Computed values

Calculations on Fe5Pd7 (C2/m) with MEAM (force field) yield a cell volume per atom of 14 Å³/atom.